{"compound": "Hf2CuNi5", "space_group": "Pmm2", "method": "HSE06", "remark": "doubtful: it includes the strain energy of another functional's geometry", "ΔH_mix relative to HfNi3 (Pmmn) and HfCu3 (Pmmn) [meV/atom]": -2.565}